Simulation summary

Calculations on the band of the Si-O stretch of OH bonded to Hf and Si (one mode per cell) at the reacting site after the step O-HfCl2(OH)* + H2O → O-HfCl(OH)2* + HCl (earlier: HfCl4 binds at O-H and loses Cl as HCl, then H2O replaces the grafted group's Cl with OH, releasing HCl) on Q³ α-cristobalite SiO$_2$(101) surface (4.9 SiOH nm⁻²) (1.6 nm² cell) with r2SCAN+rVV10 (remark: not checked against measurements; the product may have lower forms) yield an IR band intensity per simulation cell (electric field along the surface normal) of 19 km/mol.